Computed values

According to rev-vdW-DF2//r2SCAN+rVV10, the reaction Zr(OH)* + 3 F* → ZrF3(OH)(g) at the added Zr atom (originally bonded to 6 F) on β-ZrF4(100) with one extra ZrF4 unit (1.54 nm² slab cell) (remark: not checked against measurements) has an E_des of the etch product of 1.49 eV.
At the HSE06-D3(BJ)//r2SCAN+rVV10 level, the reaction ZrI* + 3 F* → Zr vacancy + ZrF3I(g) at a top Zr atom (originally bonded to 6 F; already out on the surface, 6.4 Å from its lattice site) on fluorinated monoclinic ZrO2(-111) surface at a F coverage of 18.0 nm⁻² (with surface reconstruction, 1.33 nm² surface cell) (remark: not checked against measurements; the surface has many rebuilt forms, and lower ones may exist; the surface is metastable, as it has a lower form) shows an E_des of the etch product of 2.52 eV.
At the ωB97M-V//r2SCAN+rVV10 level, the reaction Al(CH3CN)2* + 3 F* → AlF3(CH3CN)2(g) at the added Al atom (originally bonded to 5 F) on α-AlF3(01-12) with one added AlF3 unit (1.92 nm² cell) (remark: not checked against measurements; a state may be metastable) shows an E_des of the etch product of 3.89 eV.
According to HSE06-D3(BJ)//r2SCAN+rVV10, the reaction Hf(THF)2* + 4 F* → Hf vacancy + HfF4(THF)2(g) at a top Hf atom (originally bonded to 6 F) on (100) HfF4 (1.52 nm² slab cell) (remark: not checked against measurements) has an E_des of the etch product of 3.87 eV.
At the HSE06-D3(BJ)//r2SCAN+rVV10 level, the reaction Zn(CH3)* + F* → Zn vacancy + ZnF(CH3)(g) at a top Zn atom (originally bonded to 5 F) on ZnF2(101) (1.32 nm² cell) (remark: not checked against measurements) shows an E_des of the etch product of 2.12 eV.
According to r2SCAN+rVV10, the reaction Mn(NH2)2* → Mn vacancy + Mn(NH2)2(g) at a top Mn atom (originally bonded to 5 Cl) on MnCl2(10-14) (1.58 nm² cell) (remark: not checked against measurements) has an E_des of the etch product of 3.51 eV.
At the RPBE//r2SCAN+rVV10 level, the reaction Y(CO)* + 3 F* → Y vacancy + YF3(CO)(g) at a top Y atom (originally bonded to 3 O and 3 F) on fluorinated (111) surface of cubic bixbyite Y2O3, 3.1 F atoms/nm² (1.94 nm² slab cell) (remark: not checked against measurements; a state may be metastable) shows an E_des of the etch product of 5.57 eV.
According to RPBE//r2SCAN+rVV10, the reaction Ga(NH2)2* + F* → Ga vacancy + GaF(NH2)2(g) at a top Ga atom (originally bonded to 5 F) on GaF3(01-12) at its fivefold site (2.01 nm² cell) (remark: not checked against measurements; a state may be metastable) has an E_des of the etch product of 3.04 eV.
According to rev-vdW-DF2//r2SCAN+rVV10, the reaction Ag(THF)* + Cl* → Ag vacancy + AgCl(THF)(g) at a top Ag atom (originally bonded to 4 Cl) on (100) AgCl (1.81 nm² slab cell) (remark: not checked against measurements; the whole slab distorted, so it may not be the real surface) has an E_des of the etch product of 1.94 eV.